Computed values

Zr2InN (space group P63/mmc) (+1.6% biaxial strain in the (0001) plane) was studied in HISS, where its density of states within about 0.2 eV of the Fermi energy equals 0.350 states/eV per atom and its mean in-plane normal stress in the tension-positive convention equals 4.637 GPa.

Within r2SCAN meta-GGA, GeNb2Ti (space group Cmcm, orthorhombic) is found to have a density of states within about 0.2 eV of the Fermi energy of 0.701 states/eV per atom, a polycrystalline shear modulus in the Voigt-Reuss-Hill approximation of 52.04 GPa, a Hill-averaged Young's modulus of 141.2 GPa, a polycrystalline Poisson's ratio ν (Hill average) of 0.357, a polycrystalline longitudinal sound velocity of 5.542 km s⁻¹ and a transverse sound velocity vt of the polycrystalline aggregate of 2.613 km s⁻¹.

IrMgSn2 (space group Cmcm, orthorhombic) (ε = +3% along [001], all other strain components zero) was studied in MS-PBEl, where its density of states within about 0.2 eV of the Fermi energy equals 0.290 states/eV per atom.

AlFe2S2 (space group I4/mmm, tetragonal) (with the lattice vectors of Fe2TlS2) was studied in AM05, where its density of states within about 0.2 eV of the Fermi energy equals 0.324 states/eV per atom.

Within DFT (PBEsol), WGe2 (space group I4/mmm) is found to have a density of states within about 0.2 eV of the Fermi energy of 0.283 states/eV per atom and a mean carrier speed at the Fermi energy of 4.623 10⁵ m/s.

Within HSE06 hybrid DFT, MoN4V2Zr (space group P-6m2, hexagonal) is found to have a density of states within about 0.2 eV of the Fermi energy of 0.412 states/eV per atom, a polycrystalline shear modulus in the Voigt-Reuss-Hill approximation of 175.4 GPa, a Hill-averaged Young's modulus of 446.4 GPa, an elastic stiffness constant C11 of 502.4 GPa, an elastic stiffness constant C12 of 219.3 GPa and an elastic stiffness constant C13 of 216.5 GPa.

VZrPtS6 (space group P3m1) was studied in DFT-LDA, where its density of states within about 0.2 eV of the Fermi energy equals 0.310 states/eV per atom, its spin polarization near EF equals 66.51 % and its highest spin magnetic moment among all atomic sites equals 1.083 μB.

Al5CoNi4 (space group P4/mmm, tetragonal) was studied in DFT (PBEsol) (remark: doubtful), where its density of states within about 0.2 eV of the Fermi energy equals 0.464 states/eV per atom.

Within DFT (PBEsol), Os2PuSi2 (space group I4/mmm, tetragonal) is found to have a density of states within about 0.2 eV of the Fermi energy of 2.060 states/eV per atom, a spin polarization near EF of 72.21 % and a highest spin magnetic moment among all atomic sites of 4.783 μB.

ordered Hf1.5Ti0.5Pt3 (space group Amm2, orthorhombic) ((001) in-plane biaxial strain of -1%) was studied in mBEEF, where its density of states within about 0.2 eV of the Fermi energy equals 0.488 states/eV per atom.

CoRuSi3W (space group Pmm2, orthorhombic) was studied in HSEsol, where its density of states within about 0.2 eV of the Fermi energy equals 0.282 states/eV per atom.

Au2GaSn2 (space group Cmc21, orthorhombic) (+2.4% axial strain in the [010] direction) was studied in r2SCAN+SOC, where its density of states within about 0.2 eV of the Fermi energy equals 0.243 states/eV per atom, its elastic strain energy equals 3.055 meV/atom and its uniaxial stress (tension positive) equals 1.682 GPa.